orthorhombic Ti2Pt3Ag [Pmma, #51] was studied in DFT (r2SCAN), where its calculated density equals 13.86 g/cm³, its decomposition energy (negative if stable) equals 90 meV/atom, its cohesive energy E_c equals 5.64 eV/atom and its density of states at the Fermi level equals 0.57 per eV per atom.

Within DFT (r2SCAN), tetragonal BaTe2 [I4/mcm, #140] is found to have a calculated density of 5.49 g/cm³ and a cohesive energy E_c of 3.62 eV/atom.

Within DFT (r2SCAN), MnHf2S4 [Fd-3m] is found to have a calculated density of 6.23 g/cm³, a decomposition energy (negative if stable) of 54 meV/atom, a cohesive energy E_c of 5.49 eV/atom and a density of states at the Fermi level of 0.51 per eV per atom.

Within DFT (r2SCAN), TaW2Ge [P4/mmm] is found to have a calculated density of 16.09 g/cm³, a decomposition energy (negative if stable) of 113 meV/atom, a cohesive energy E_c of 7.00 eV/atom and a density of states at the Fermi level of 0.33 per eV per atom.

Within r2SCAN+rVV10, Bi2GeSe5 [P21/c] is found to have a calculated density of 6.20 g/cm³, a decomposition energy (negative if stable) of 8 meV/atom and a cohesive energy E_c of 3.21 eV/atom.

Within DFT (r2SCAN), SrCdHf2O6 [P42/nmc] is found to have a calculated density of 8.32 g/cm³, a decomposition energy (negative if stable) of 1 meV/atom and a cohesive energy E_c of 6.48 eV/atom.

trigonal Sb2B3N3Te3 [P321, #150] was studied in DFT (r2SCAN), where its calculated density equals 4.83 g/cm³, its decomposition energy (negative if stable) equals 5 meV/atom and its cohesive energy E_c equals 4.88 eV/atom.

monoclinic BiWO4 [P2/c, #13] was studied in r2SCAN+U, where its calculated density equals 9.60 g/cm³.